Simulation summary

C4H6Ag2F6O7S2 (space group P-1)
functional: r2SCAN+rVV10
energy above hull: 255 meV/atom
cohesive energy: 4.10 eV/atom
density: 3.10 g/cm³

GaCmO3 (space group Pnma)
functional: r2SCAN meta-GGA
mean Bader charge (Ga): 1.99 e
mean Bader charge (Cm): 2.13 e
mean Bader charge (O): -1.37 e